DFT results

wurtzite Al0.67Sc0.33N with Zn on 8.33% of the cation sites and Hf on 8.33% of the cation sites, stress-free, one quasi-random Al24Sc16Hf4Zn4N48 cell by DFT (PBEsol) => longitudinal sound speed along c at open circuit 6.98 km/s